DFT results

compound; case; functional; remark; log10 of the reverse rate constant in s⁻¹ at 300 °C, per site at unit coverages
dissociation of adsorbed Mo(NH₃)I₄ into adsorbed Mo(NH₂)I₄ and H on Mo/N-terminated β-Mo₂N(001); -; harmonic transition-state theory on RPBE//rev-vdW-DF2; "close to its periodic image, so may depend on the cell's size; only an estimate, as no saddle converged; a reactant or product has no intact minimum"; 0.0
the reaction HCN* → CN* + H* on Al/Ir-terminated IrAl(110) precovered with 15.6 Al per nm²; 1.02 nm² cell; harmonic transition-state theory on rev-vdW-DF2; "this method missed its lab check on clean surfaces' barriers; the surface itself rearranges"; 3.3
formation of CH₃CH(CH₃)CH₃* and RuCl(CO)₃* from Ru(CH₃CH(CH₂)CH₃)Cl(CO)₃* and H* on the Al/Ru-terminated (110) facet of RuAl; -; harmonic transition-state theory on optB88-vdW//rev-vdW-DF2; "the same calculation in rev-vdW-DF2 missed its lab check on barriers; a much lower path may exist"; -2.2
reaction MoO(OH)Cl₂* + H* → MoOCl₂* + H₂O* on Si-terminated Mo₅Si₃(110); -; harmonic transition-state theory on r2SCAN+rVV10//rev-vdW-DF2; "the same calculation in rev-vdW-DF2 missed its lab check on barriers; close to its periodic image, so may depend on the cell's size; the barrier may be far too high, as the path may not begin at the reactant's lowest pose; only an estimate, as no saddle converged"; 4.3
the reaction Si3H8* → SiH3SiHSiH3* + H* on Co/Si-terminated CoSi(100) precovered with 3.4 CO per nm²; 1.17 nm² cell; harmonic transition-state theory on r2SCAN+rVV10//rev-vdW-DF2; "the same calculation in rev-vdW-DF2 missed its lab check on clean surfaces' barriers; an adsorbate has partly split; the barrier may be too low, as DFT didn't follow the whole path; the slab's lower magnetic state isn't used"; 3.4
reaction Al(CH3CH(CH2)CH3)3* + ZrCpCl3* → Al(CH3CH(CH2)CH3)3Cl* + ZrCpCl2* on Al-terminated D023-ZrAl3(110); -; harmonic transition-state theory on r2SCAN+rVV10//rev-vdW-DF2; "the same calculation in rev-vdW-DF2 missed its lab check on barriers; only an estimate, as no saddle converged; a reactant or product has no intact minimum"; 4.7
dissociation of adsorbed CO₂ into adsorbed CO and adsorbed O on the Si-terminated (110) surface of Mo₃Si precovered with 3.0 CO per nm²; 1.35 nm² surface supercell; harmonic transition-state theory on RPBE//rev-vdW-DF2; -; 0.3
SiH₃SiHSiH₃_ad → SiH₃SiH_ad + SiH₃_ad on NiSi(010) (Ni/Si-term., b < a < c); -; harmonic transition-state theory on rev-vdW-DF2; "this method missed its lab check on barriers; a pose with a barely broken bond is lower; the surface itself rearranges"; 6.6